formula	symmetry	method	electron occupation of the 5d subshell per tantalum atom	electron occupation of the 5s subshell per antimony atom	normalized first moment of the occupied Sb 5s projected density of states about E_F [eV]	electron occupation of the 5p subshell per antimony atom	electron occupation of the 3p subshell per sulfur atom	normalized first moment of the occupied S 3p projected density of states about E_F [eV]
S4 Sb1 Ta1	P2/m	r²SCAN+rVV10	3.5	1.8	-8.79	2.3	4.5	-3.51